Simulation summary

## Ga2GeSr [Pnma, #62]
r2SCAN results
absorption cross section per unit volume of a small sphere in water from 400 to 700 nm: 13 μm²/μm³
absorption cross section per unit volume of a small sphere in water from 700 to 1350 nm: 3.5 μm²/μm³

## CuPdY2 [P2_1/m, #11]
r2SCAN results
absorption cross section per unit volume of a small sphere in water from 400 to 700 nm: 27 μm²/μm³
absorption cross section per unit volume of a small sphere in water from 700 to 1350 nm: 6.2 μm²/μm³

## Al8Co4Hf [I4/mmm, #139]
r2SCAN results
absorption cross section per unit volume of a small sphere in water from 400 to 700 nm: 16 μm²/μm³
absorption cross section per unit volume of a small sphere in water from 700 to 1350 nm: 6.5 μm²/μm³

## AgGa2Rh4Zn [P4/mmm, #123]
r2SCAN results
absorption cross section per unit volume of a small sphere in water from 400 to 700 nm: 18 μm²/μm³
absorption cross section per unit volume of a small sphere in water from 700 to 1350 nm: 7.1 μm²/μm³

## La3Mg5 [Cmmm]
r2SCAN results
absorption cross section per unit volume of a small sphere in water from 400 to 700 nm: 20 μm²/μm³
absorption cross section per unit volume of a small sphere in water from 700 to 1350 nm: 5.5 μm²/μm³

## Sc6As2P3Se [C2/m]
r2SCAN results
absorption cross section per unit volume of a small sphere in water from 400 to 700 nm: 12 μm²/μm³
absorption cross section per unit volume of a small sphere in water from 700 to 1350 nm: 4.9 μm²/μm³

## LaPt3Si [I4mm, #107]
r2SCAN results
absorption cross section per unit volume of a small sphere in water from 400 to 700 nm: 15 μm²/μm³
absorption cross section per unit volume of a small sphere in water from 700 to 1350 nm: 5.4 μm²/μm³

## AlNi12Sb3 [P4/mmm, #123]
r2SCAN results
absorption cross section per unit volume of a small sphere in water from 400 to 700 nm: 20 μm²/μm³
absorption cross section per unit volume of a small sphere in water from 700 to 1350 nm: 3.1 μm²/μm³

## Pd2Au8Sn [C2/m]
r2SCAN results
absorption cross section per unit volume of a small sphere in water from 400 to 700 nm: 23 μm²/μm³
absorption cross section per unit volume of a small sphere in water from 700 to 1350 nm: 4.1 μm²/μm³

## SrCaLa2In4 [R-3m]
r2SCAN results
absorption cross section per unit volume of a small sphere in water from 400 to 700 nm: 22 μm²/μm³
absorption cross section per unit volume of a small sphere in water from 700 to 1350 nm: 5.6 μm²/μm³

## AsCu2Te4 [P-42m, #111]
r2SCAN+rVV10 results
absorption cross section per unit volume of a small sphere in water from 400 to 700 nm: 20 μm²/μm³
absorption cross section per unit volume of a small sphere in water from 700 to 1350 nm: 11 μm²/μm³

## Co2MgNb [P4/mmm, #123]
r2SCAN results
absorption cross section per unit volume of a small sphere in water from 400 to 700 nm: 10 μm²/μm³
absorption cross section per unit volume of a small sphere in water from 700 to 1350 nm: 4.6 μm²/μm³

## ClP5Sc6 [C2/m, #12]
r2SCAN results
absorption cross section per unit volume of a small sphere in water from 400 to 700 nm: 12 μm²/μm³
absorption cross section per unit volume of a small sphere in water from 700 to 1350 nm: 12 μm²/μm³

## palladosilicide (palladium silicide)
r2SCAN results
absorption cross section per unit volume of a small sphere in water from 400 to 700 nm: 13 μm²/μm³
absorption cross section per unit volume of a small sphere in water from 700 to 1350 nm: 5.8 μm²/μm³

## AgPd7Sb2 [I4/mmm, #139]
r2SCAN results
absorption cross section per unit volume of a small sphere in water from 400 to 700 nm: 20 μm²/μm³
absorption cross section per unit volume of a small sphere in water from 700 to 1350 nm: 5.3 μm²/μm³

## NiPt2Ti [I4/mmm, #139]
r2SCAN results
absorption cross section per unit volume of a small sphere in water from 400 to 700 nm: 5.8 μm²/μm³
absorption cross section per unit volume of a small sphere in water from 700 to 1350 nm: 3.9 μm²/μm³